PBEsol + harmonic transition-state theory on rescaled r²SCAN geometries and vibrations gives S migration by the interstitial mechanism in Ni3Si (Pm-3m) (remark: not checked against measurements; the small cell strains the interstitial, raising its energy; the small cell strains the saddle, raising its energy; one hop wasn't confirmed by a DFT saddle, so a barrier may be higher; most of the impurity would be trapped at vacancies, so a measured diffusivity would be lower) a log10 of the diffusion coefficient in m²/s at 100 °C of -13.0, a log10 of the diffusion coefficient in m²/s at 400 °C of -10.2, a log10 of the diffusion coefficient in m²/s at 800 °C of -9.0, an activation energy for diffusion from the Arrhenius slope at 400 °C of 0.44 eV and a log₁₀[D₀/(m² s⁻¹)] at 400 °C of -6.9.
r²SCAN ΔSCF gives the O atom (of those within 4 Å) whose 1s level changes most at an O vacancy holding one H (charge -1; with two electrons trapped on metals) in amorphous Ga-Zn oxide (Ga:Zn = 2:1) (remark: not checked against measurements; a learned potential made the glass; without the cell's charged background, about 0.2 eV higher per unit of positive charge; some sites may ionize in a larger cell; some sites include a lasting rearrangement of the glass) an O 1s core-level binding energy shift relative to the O average in the defect-free film, averaged over the 4 sites bonded to 1 Ga and 2 Zn of -0.86 eV.
r²SCAN on r²SCAN+rVV10 geometries predicts that a C atom (bonded to H and 2 C, and to Si of the surface) of adsorbed MgCp2 (with a ligand detached from its metal) on clean NiSi(010) slab (Miller indices referred to the Pnma cell with b shortest) (surface concentration Γ = 0.89 nm⁻²) (remark: the thin slab distorts; the surface is metastable, as it has a lower form; partly dissociated, with a bond stretched by over 18%; at best metastable, as a reacted form is lower) has a ground-state QTAIM charge of C of -0.58 e, a Bader charge on C in the core-hole state, including the charge of the hole of -1.40 e and an adsorbate Bader electron gain in the core-hole state (overstates charge transfer) of 0.62.
HSE predicts that Si on Hf's site near the interface of monoclinic HfO2(001) on amorphous SiO2 (5.8 Å into the monoclinic HfO2 from interface 1, at a site bonded to 7 O, Fermi level at the VBM of monoclinic HfO2, against Si and hcp Hf) (remark: one site in one model; a hybrid's energy for a metal is a doubtful reference; not checked against measurements) has a formation energy, charge state 0 of 4.55 eV, a formation energy, charge state -1 of 9.48 eV and a formation energy, charge state -2 of 14.42 eV.
LAK on r²SCAN geometries predicts that a Ga atom (bonded to 4 O; 3.55 Å from the defect) at an O vacancy with one H 2.1 Å away (charge -1; as H on metal; the missing O was bonded to 1 Ga and 3 Zn; the metals nearest to the vacant site are Ga at 1.7 Å, Zn at 1.8 Å, Zn at 2.0 Å, Zn at 2.6 Å and Zn at 2.7 Å) in amorphous InGaZnO4 (cooled at 270 K/ps) (remark: such values missed their lab check; a learned potential made the glass; it may ionize in a larger cell; metals trap two of the electrons, and in HSE06 such forms are almost never as stable as charge +1; includes a lasting rearrangement of the glass; the sign means little, as η is near 1) has a ⁷¹Ga quadrupolar coupling constant C_Q of -12.9 MHz.
DD-r²SCAN predicts that the Li(Mg)–Na(Mg) pair in rock salt magnesium monoxide (lowest-energy configuration for each charge state) (remark: the pair may not be bound; not checked against measurements) has a double acceptor level (−/2−) above Ev of 2.12 eV, a pressure coefficient of the energy separation from the VBM up to the (-1/-2) level of 7 meV/GPa and a pressure coefficient of the (-1/-2) transition level relative to the conduction band, as depth below the CBM of 58 meV/GPa.
r²SCAN predicts that an O atom (bonded to 4 In; 2.92 Å from the defect) at interstitial H (charge +1; as a hydroxyl; nearest metals In at 2.6 Å, In at 2.8 Å, In at 2.8 Å, Ga at 3.3 Å and In at 3.6 Å) in amorphous InGaO_x (In/Ga = 2/1) (remark: such values missed their lab check; a learned potential made the glass) has a nuclear quadrupole coupling constant C_Q of ¹⁷O of 1.46 MHz and an asymmetry parameter η of the electric field gradient tensor of 0.08.
LAK on r²SCAN geometries predicts that an O atom (bonded to 1 Ga and 2 Zn; 2.82 Å from the defect) at an O vacancy holding one H (charge +1; as H on metal; the missing O was bonded to 2 Ga and 1 Zn; nearest metals Ga at 1.9 Å, Ga at 2.0 Å, Zn at 2.6 Å, Zn at 3.0 Å and Zn at 3.4 Å) in amorphous Ga-Zn oxide (Ga:Zn = 1:5) (remark: such values missed their lab check; a learned potential made the glass) has a nuclear quadrupole coupling constant C_Q of ¹⁷O of 5.00 MHz.
r²SCAN-D4//ωB97X-D3(BJ) gives the gas-phase Rh(hfac)(CO) + HI oxidative addition yielding RhH(hfac)I(CO) (hfac: hexafluoroacetylacetonate) (remark: the same calculation in ωB97M-V missed its lab check on transition metals' reaction enthalpies) a ΔH_rxn at 298 K of -177.8 kJ/mol.
rev-vdW-DF2 gives H2* → 2 H* on the (110) facet of IrAl, Al/Ir-terminated and precovered with 4.9 I per nm² (1.02 nm² surface supercell) (remark: this method missed its lab check on clean surfaces' barriers; it may split as it lands) an intrinsic activation energy of the surface step, from the adsorbed reactant of 1.08 eV.
HSE predicts that the Ca(Ga)–P(N) pair in wurtzite gallium mononitride (P63mc) (overall spin moment 1 μB when the defect charge is 0, 0 μB when it is -1) (remark: the pair isn't bound at some charges; from an extrapolated curve; such barriers missed their lab check, and real ones can be far lower) has a classical thermal barrier for hole capture from the 1D configuration-coordinate model, starting charge state -1 of 0.20 eV.
HSE06 (partly with r²SCAN force constants) + T-matrix and Boltzmann transport predicts that Rh(Si) in β-trisilicon tetranitride (q = +1, without phonon-carrier scattering, orientational average) (remark: the same calculation in r2SCAN missed its lab check on dopants that give free carriers; the defect's scattering is probably a little low; may not be converged in the phonon mesh; this method makes the pure crystal's conductivity far too high; a defect's relative effect may be much too large) has a number density of defects degrading the 300 K lattice thermal conductivity by 10% of 1.9e+18 cm^-3 and a number density of defects degrading the 300 K lattice thermal conductivity by 50% of 3.1e+19 cm^-3.
RPBE//rev-vdW-DF2 predicts that the reaction AlBrCl2* → AlCl2* + Br* on Al-terminated D023-ZrAl3(110) has an intrinsic activation energy of the surface step, from the adsorbed reactant of 0.06 eV and a transition-state energy relative to the gas-phase reactant of -1.33 eV.
rev-vdW-DF2 predicts that near-surface diffusion of atomic Cl into the Rh(110) slab (1.6 Cl per nm², inward diffusion, most stable site on the surface to most stable site at 2.15–4.3 Å depth) (remark: not checked against measurements; a lower route may have been missed) has an overall electronic energy barrier (w/o ZPVE) of 7.88 eV, a change in the energy barrier on including zero-point energy of 0.02 eV and a preexponential factor A at 300 °C of 6.6e+11 s⁻¹.
transition-state theory on r²SCAN+rVV10 predicts that the reaction O-H* + InCp → O-In* + CpH (first ligand exchange) on monoclinic HfO2(-111) hydroxylated to 2.3 terminal OH/nm² and 2.3 bridging OH/nm² (1.31 nm² surface cell) (remark: this method missed its lab check on barriers; other bonds change too) has a common logarithm of the rate coefficient in s⁻¹ for reaction from the adsorbed state at T = 300 °C of 7.9 and a common logarithm of the rate coefficient in s⁻¹ for reaction from the adsorbed state at T = 400 °C of 8.7.
HSE06 on r²SCAN+rVV10 geometries predicts that Hf0.5Zr0.5O2 in the orthorhombic Pbcn structure (epitaxial constraint: polar phase (101), biaxial strain +2%, orientation of lowest energy for this phase, 1 SQS, Hf16Zr16O64) (remark: not checked against measurements) has a highest occupied level relative to that of the polar Pca2_1 film, aligned at the anions of -0.39 eV and a ΔE_CBM vs polar Pca21 film (anion alignment) of 0.39 eV.
RPBE at r²SCAN's lattice gives Zr on Al's site next to interstitial N in wurtzite AlN (P63mc) (charge -2, Cs symmetry, local vibrational mode: the 2nd highest of 3, mostly of atoms other than the defect's N) a vibrational wavenumber in the harmonic approximation using a cell with 72 sites and a single k point of 999 cm-1.
RPBE on r²SCAN geometries predicts that vacancy-assisted Be migration in wolfram (Im-3m) (substitutional on the W site, paired with V_W) (remark: the same calculation in r2SCAN missed its lab check on differences between solutes) has an Ea for diffusion, equilibrium cv of 4.87 eV and an activation energy of diffusion at a fixed vacancy concentration of 1.63 eV.
r²SCAN on HSE06 geometries predicts that the N(O)–Y(Zr) pair in hafnium zirconate (Pc) (polar orthorhombic phase, Hf and Zr in alternate (001) planes, charge +1, spin 1/2, on the O site with 2 Hf and 1 Zr at a mean 2.11 Å, about C1 symmetry, nucleus: O with 1 N at 1.36 Å, 1 Hf at 2.10 Å and 1 Zr at 2.26 Å, 1.36 Å from the atom with the most spin) has an eQV_zz/h at the ¹⁷O nucleus of -10.7 MHz and a spin-up minus spin-down electron count in the atom's Voronoi cell of 0.221 electrons.
HSE predicts that the N(O)–H(i) pair in bixbyite diindium trioxide (Ia-3) (net spin moment: 1 μB for charge +1, 0 μB for charge 0, metastable defect configuration for charge 0) (remark: one charge is never the lowest (negative U); the host also self-traps holes; such energies were too low in their lab check) has a vertical emission energy for radiative hole capture at charge state 0 of 0.58 eV.
HSE predicts that Sc on Si's site next to interstitial F in 4H-SiC (P63mc) (4H polytype, charge +1, spin 1/2, on the quasi-cubic site of Si, about Cs symmetry, nucleus: Sc with 1 F at 1.88 Å, 4 C at 2.06 to 2.20 Å and 3 Si at 2.60 Å, part of the defect, 2.17 Å from the atom with the most spin) has a spin-up minus spin-down electron count in the atom's Voronoi cell of 0.089 electrons, a s-orbital spin population in the atom's PAW sphere of 0.003 electrons, a l = 1 component of the spin population in the atom's PAW sphere of 0.028 electrons and a d-orbital spin population in the atom's PAW sphere of 0.092 electrons.
rev-vdW-DF2 predicts that the reaction Al(N(CH3)2)3* → Al(N(CH3)2)2* + N(CH3)2* on Al/Ni-terminated NiAl(110) precovered with 4.3 N(CH3)2 per nm² (1.64 nm² surface supercell) (remark: the barrier may be far too high, as the path may not begin at the reactant's lowest pose; the saddle has no imaginary mode on a rigid slab; the layer rearranges into a higher form than its reference, and a lower one may exist; the search may have missed a lower arrangement of the layer) has an Al–N distance in the transition state, breaking bond of 3.60 Å, a net adsorbate charge at the transition state from Bader analysis of -0.52 e and a zero-point energy contribution to the forward activation barrier of 0.11 eV.
r²SCAN+rVV10 gives the band of the wag of CH2 bonded to C and three Mo (one mode per cell) at the reacting site before the step Et* → CH2=CH2* + H* (earlier: Et is adsorbed alone) on clean (110) surface of molybdenum (1.1 nm² supercell) a participation of the named motion in the band of 73 %.
PBEsol on HSE06 geometries predicts that As on Ge's site next to interstitial H in rutile GeO2 (P42/mnm) (charge +1, spin 1/2, about C1 symmetry, nucleus: As with 6 O at 1.80 to 2.21 Å, part of the defect and with the most spin) (remark: this charge is never the stable one; the isotropic part lacks core polarization; in a test radical the isotropic part was over 25% off the all-electron value) has a ⁷⁵As isotropic hyperfine coupling constant a_iso of 6245 MHz and a b(⁷⁵As) (anisotropic hf term, A∥ = a + 2b) of 23.1 MHz.